Calculated properties

[DD-PBE0 on r2SCAN geometries] one Sr interstitial in carbon-doped oxide (SiCOH) with a methyl-to-Si ratio of 1/3, charge state 0, ground-state site in each structural model, averaged over models (remark: not checked against measurements; the glass is a bond-switching model): E_sol (ref. free Sr atom) = -1.49 eV
[DFT-r2SCAN] an extra B atom in amorphous Ta50C25N25, relaxed from the largest voids, mean over sites (remark: a learned potential made the glass): atoms-in-molecules (AIM) charge on B in its relaxed site = 0.04 e, Bader volume of B at its equilibrium site = 8.7 Å3, local moment on the B atom at its resting site = 0 Bohr magnetons, nearest-neighbor distance of B in the relaxed structure = 1.56 Å
[optB88-vdW//rev-vdW-DF2] EtCpH adsorbed on Ni/Si-terminated NiSi(111) precovered with 1.9 (EtCp) per nm², 1.54 nm² cell, EtCpH: 1-ethylcyclopentadiene (remark: the same calculation in rev-vdW-DF2 missed its lab check on clean surfaces): surface binding energy of the adsorbate, Eb (negative if bound) = -1.83 eV
[r2SCAN molecular dynamics] GaP (space group F-43m, #216), P primary knock-on atom (PKA), PKA coordinated by 4 Ga, 144-atom supercell, 0 K, recoil direction [-0.2 -1 -0.57], 29° from the direction to a bonded neighbor, impact parameter 1.1 Å with the Ga atom 2.1 Å ahead, single trajectory, PKA energy 20.6 eV (remark: may be off, as a trajectory didn't conserve energy well): time at which the potential energy reaches its maximum = 145.9 fs, recoil atom displacement at peak potential energy = 3.48 Å, d_min(Ga–Ga) reached in the cell = 2.24 Å, Ga–P distance of closest approach in the simulation cell = 1.63 Å, d_min(P–P) reached in the cell = 1.79 Å